Simulation summary

| Compound | Space group | System | Theory | Remark | E_surf [J/m^2] |
|---|---|---|---|---|---|
| titanium molybdenum nitride (TiMoN₂) | #25 | (001) surface plane | DFT (r2SCAN) | - | 3.21 |
| SrPdIn2 | Cmcm | (130) surface | DFT (r2SCAN) | - | 0.74 |
| Nb₃Te₂Br₄ | #2 | (30-1) surface plane | r²SCAN+D4 | - | 0.22 |
| cesium niobium telluride (CsNbTe₂) | #194 | (0001) surface plane | DFT (r2SCAN) | - | 0.30 |
| Sc3MgCu8 | P3m1 | (0001) surface | DFT (r2SCAN) | - | 1.50 |
| AgZn₃PdP₃O₁₂ | #15 | (11-1) surface plane | r²SCAN+rVV10 | - | 1.10 |
| In₂TeS₄ | #87 | (100) surface plane | r²SCAN+rVV10 | - | 0.39 |
| Y₂RuIr intermetallic | #123 | (210) surface plane | DFT (r2SCAN) | - | 1.86 |
| CuAl intermetallic | #221 | (111) surface plane | DFT (r2SCAN) | - | 1.12 |
| Al₃LiK₆Ge₂O₁₂ | #1 | (111) surface plane | DFT (r2SCAN) | may be polar | 0.90 |
| rubidium platinum telluride (Rb₆PtTe₂) | #71 | (010) surface plane | r²SCAN+rVV10 | - | 0.26 |
| ScCuSb | R3m | (10-11) surface | DFT (r2SCAN) | - | 1.26 |